With rev-vdW-DF2, we obtain for zinc adatom on a free-standing trigonal-prismatic (2H) WS2 monolayer (remark: not checked against measurements) an E_f^0 referenced to hcp zinc of 0.95 eV.